DFT results

crystal, symmetry, system, functional, result
beta-Ag2Te, -, "temperature: 300, doping: 20", r2SCAN meta-GGA, "complexity factor (n-type, 10²⁰ carriers/cm³, 300 K) 2.3; ratio of the maximum n-type power factor along the best axis to the worst-axis power factor at the same carrier concentration and 300 K 1.2; p-type Fermi surface complexity factor N_v*K* at 10²⁰ cm⁻³ and 300 K 2.0; best-to-worst-axis S²σ ratio at room temperature, at the hole concentration that maximizes the best-axis S²σ 10.6"
Cd4RbAs3, "P4/mmm, No. 123", "temperature: 300, doping: 20", r2SCAN meta-GGA, "complexity factor (n-type, 10²⁰ carriers/cm³, 300 K) 4.4; ratio of the maximum n-type power factor along the best axis to the worst-axis power factor at the same carrier concentration and 300 K 4.8; p-type Fermi surface complexity factor N_v*K* at 10²⁰ cm⁻³ and 300 K 0.8; best-to-worst-axis S²σ ratio at room temperature, at the hole concentration that maximizes the best-axis S²σ 152.9"
Sn2SrSb2, "R-3m, No. 166", "temperature: 300, doping: 20", r2SCAN meta-GGA, "complexity factor (n-type, 10²⁰ carriers/cm³, 300 K) 10.0; ratio of the maximum n-type power factor along the best axis to the worst-axis power factor at the same carrier concentration and 300 K 3.1; p-type Fermi surface complexity factor N_v*K* at 10²⁰ cm⁻³ and 300 K 1.6; two-signed Seebeck coefficient at room temperature 0 uV/K"
half-Heusler SnPdTi, -, "temperature: 300, doping: 20", r2SCAN meta-GGA, "complexity factor (n-type, 10²⁰ carriers/cm³, 300 K) 3.1; ratio of the maximum n-type power factor along the best axis to the worst-axis power factor at the same carrier concentration and 300 K 1.0; p-type Fermi surface complexity factor N_v*K* at 10²⁰ cm⁻³ and 300 K 2.9; best-to-worst-axis S²σ ratio at room temperature, at the hole concentration that maximizes the best-axis S²σ 1.0"
SnCuNaSe2, "P4/nmm, No. 129", "temperature: 300, doping: 20", r2SCAN meta-GGA, "complexity factor (n-type, 10²⁰ carriers/cm³, 300 K) 6.9; ratio of the maximum n-type power factor along the best axis to the worst-axis power factor at the same carrier concentration and 300 K 14.3; p-type Fermi surface complexity factor N_v*K* at 10²⁰ cm⁻³ and 300 K 8.9; best-to-worst-axis S²σ ratio at room temperature, at the hole concentration that maximizes the best-axis S²σ 69.7"
BiTlNa2, "Fm-3m, No. 225", "temperature: 300, doping: 20", r2SCAN meta-GGA, "complexity factor (n-type, 10²⁰ carriers/cm³, 300 K) 6.6; p-type Fermi surface complexity factor N_v*K* at 10²⁰ cm⁻³ and 300 K 37.3"
CuNaSe, "P4/nmm, No. 129", "temperature: 300, doping: 20", r2SCAN meta-GGA, "complexity factor (n-type, 10²⁰ carriers/cm³, 300 K) 0.7; ratio of the maximum n-type power factor along the best axis to the worst-axis power factor at the same carrier concentration and 300 K 1.2; p-type Fermi surface complexity factor N_v*K* at 10²⁰ cm⁻³ and 300 K 3.1; best-to-worst-axis S²σ ratio at room temperature, at the hole concentration that maximizes the best-axis S²σ 19.1"